{"compound": "ordered AlP0.5As0.5", "space_group": "#25", "method": "AM05", "calculated widest gap near the Fermi level [eV]": 1.328, "calculated gap between filled and empty levels [eV]": 1.328}
{"compound": "ordered ZnS0.5Se0.5", "space_group": "#8", "method": "DD-r2SCANH", "calculated widest gap near the Fermi level [eV]": 3.025, "calculated gap between filled and empty levels [eV]": 3.025}